With r2SCAN, we obtain for Sc₃PtC [Pm3̄m] a spectral position of the reflectivity minimum of 460 nm and a reflectance at the local minimum of the reflection spectrum of 41 %. With r2SCAN, we obtain for Sc₄MgRh₂ [R3̄m] a spectral position of the reflectivity minimum of 500 nm and a reflectance at the local minimum of the reflection spectrum of 36 %. Calculations on La₅Rh₃In₂ [I2₁3] with r2SCAN yield a spectral position of the reflectivity minimum of 650 nm and a reflectance at the local minimum of the reflection spectrum of 45 %. With r2SCAN, we obtain for Th₄Ge₃N₂ [C2/m] a spectral position of the reflectivity minimum of 510 nm and a reflectance at the local minimum of the reflection spectrum of 38 %. With r2SCAN, we obtain for TiTaNbRh [P4mm] a spectral position of the reflectivity minimum of 460 nm and a reflectance at the local minimum of the reflection spectrum of 49 %. Calculations on CaTa4N6 [Cmcm] with r2SCAN yield a spectral position of the reflectivity minimum of 410 nm and a reflectance at the local minimum of the reflection spectrum of 28 %. Calculations on LaPd₄P₂ [P4₂/mnm] with r2SCAN yield a spectral position of the reflectivity minimum of 520 nm and a reflectance at the local minimum of the reflection spectrum of 46 %. With r2SCAN, we obtain for SrLaRu₂Si₂ [P4mm] a spectral position of the reflectivity minimum of 440 nm and a reflectance at the local minimum of the reflection spectrum of 35 %. With r2SCAN, we obtain for LaCo2GeP [I4mm] a spectral position of the reflectivity minimum of 540 nm and a reflectance at the local minimum of the reflection spectrum of 38 %. With r2SCAN, we obtain for Ti₃Fe₂Rh [P4/mmm] a spectral position of the reflectivity minimum of 460 nm and a reflectance at the local minimum of the reflection spectrum of 48 %. Calculations on NbAg₂Zn₃ [P4/mmm] with r2SCAN yield a spectral position of the reflectivity minimum of 470 nm and a reflectance at the local minimum of the reflection spectrum of 47 %. Calculations on La₃Rh₄Ga₄ [C2/m] with r2SCAN yield a spectral position of the reflectivity minimum of 520 nm and a reflectance at the local minimum of the reflection spectrum of 49 %. Calculations on Ta3NiRu2 [Cmmm] with r2SCAN yield a spectral position of the reflectivity minimum of 500 nm and a reflectance at the local minimum of the reflection spectrum of 51 %. With r2SCAN, we obtain for Ba₄Cu₃Al [Pmm2] a spectral position of the reflectivity minimum of 420 nm and a reflectance at the local minimum of the reflection spectrum of 41 %. Calculations on Hf₂MoZn₂ [Cmmm] with r2SCAN yield a spectral position of the reflectivity minimum of 620 nm and a reflectance at the local minimum of the reflection spectrum of 41 %. Calculations on Y₂Se₅ [Cmcm] with r2SCAN+rVV10 yield a spectral position of the reflectivity minimum of 440 nm and a reflectance at the local minimum of the reflection spectrum of 17 %. Calculations on CaCu5-type LaCu₅ with r2SCAN yield a spectral position of the reflectivity minimum of 470 nm and a reflectance at the local minimum of the reflection spectrum of 45 %. With r2SCAN, we obtain for La₂Rh₅Zn₂In [P4/mbm] a spectral position of the reflectivity minimum of 440 nm and a reflectance at the local minimum of the reflection spectrum of 42 %. Calculations on Mg₃AuIn [Pm3̄m] with r2SCAN yield a spectral position of the reflectivity minimum of 470 nm and a reflectance at the local minimum of the reflection spectrum of 71 %. Calculations on La₂MgS₃ [P3̄m1] with r2SCAN yield a spectral position of the reflectivity minimum of 500 nm and a reflectance at the local minimum of the reflection spectrum of 10 %. Calculations on Ti4Mn5Al [P4/mmm] with r2SCAN yield a spectral position of the reflectivity minimum of 540 nm and a reflectance at the local minimum of the reflection spectrum of 44 %. Calculations on Ba₃MgAg₂ [P4/mmm] with r2SCAN yield a spectral position of the reflectivity minimum of 680 nm and a reflectance at the local minimum of the reflection spectrum of 29 %. Calculations on NiZnBi [P2₁/m] with r2SCAN yield a spectral position of the reflectivity minimum of 440 nm and a reflectance at the local minimum of the reflection spectrum of 51 %. Calculations on MnHfN₂ [I4₁/amd] with r2SCAN yield a spectral position of the reflectivity minimum of 700 nm and a reflectance at the local minimum of the reflection spectrum of 15 %.